tetragonal Cr4Ga in I4/m was studied in DFT-HSE06 (remark: doubtful: it includes the strain energy of another functional's geometry), where its formation energy per atom equals 0.83 eV per atom.
Within DFT-r2SCAN, HfTiCr4 in Pmma (2 + 2 superlattice) is found to have a formation energy per atom of 0.10 eV per atom.
orthorhombic LiBaCaCuO4 in Pmmm ((1,1) superlattice) was studied in RPA@r2SCAN, where its formation energy per atom equals -2.08 eV per atom.
tetragonal TiNbBi in P4/nmm was studied in MS-PBEl (remark: doubtful: it includes the strain energy of another functional's geometry), where its formation energy per atom equals -0.07 eV per atom.
Within RPA@r2SCAN, KFeO3 in Pm-3m is found to have a formation energy per atom of -1.23 eV per atom.
Within SCAN+rVV10, hexagonal Y2Pt4PbGe in P-6m2 ((2,2) superlattice) (remark: doubtful: it includes the strain energy of another functional's geometry) is found to have a formation energy per atom of -1.00 eV per atom.
Within revTPSS, orthorhombic ZnGaPO in Pmc21 (remark: doubtful: it includes the strain energy of another functional's geometry) is found to have a formation energy per atom of -0.72 eV per atom.
rhombohedral Ca4Zn2Al in R-3m was studied in r2SCAN+SOC (remark: doubtful: it includes the strain energy of another functional's geometry), where its formation energy per atom equals -0.16 eV per atom.
Within DFT-PBEsol, cubic BaZrO3 in Pm-3m is found to have a formation energy per atom of -3.39 eV per atom. Measurements on it find a formation enthalpy of -1779.4 kJ/mol.
tetragonal MgAgHf2Zr2Pd2 in P4mm ((1,1) superlattice) was studied in DFT (LDA) (remark: doubtful: it includes the strain energy of another functional's geometry), where its formation energy per atom equals -0.40 eV per atom.
tetragonal HfNb2N in P4/nmm was studied in DFT-r2SCAN, where its formation energy per atom equals -0.90 eV per atom.
Within PET-MAD-S 1.6 (machine-learned potential), orthorhombic LaZrScSi in Amm2 ((1,1) superlattice) is found to have a formation energy per atom of -0.47 eV per atom.